First-principles data

Calculations on a 2D slab of W12PS11Se12 with PBEsol yield a calculated widest DOS gap near the Fermi level EF of 1.340 eV and a calculated occupied-unoccupied gap of 0.122 eV. With PBE+D3(BJ), we obtain for InAlO3 (R3c) a calculated band-gap energy of 2.51 eV. Calculations on YSc5N6 (C2/m) with PET-MAD-S 1.6 (machine-learned potential) (remark: without LO-TO splitting) yield a highest phonon wavenumber at q = 0 (without LO–TO splitting) of 652 cm^-1. Calculations on the (110) surface of InLiO (P4/mmm) (8.3 Å film) with PBE yield an E_surf of 0.45 J/m2. Calculations on the SiC(010) surface (Cm) (7.0 Å film) with PBE yield an E_surf of 1.29 J/m2. Experimentally, SiC (phase not stated) has a mean surface energy of 2.8 J/m² (ceramic). With TPSS, we obtain for the SnGe4SeTe4(11-20) surface (R3m) (4.2 Å film) a calculated band-gap energy of 0.63 eV. Calculations on the MgSnN2(11-20) surface (R3m) (3.4 Å film) with PBEsol yield an ionization potential (IP) of 5.43 eV. Calculations on TiSnS4 (C2/m) with PET-MAD-S 1.6 (machine-learned potential) (remark: doubtful: it includes the strain energy of another functional's geometry) yield an enthalpy of formation of -0.98 eV/atom.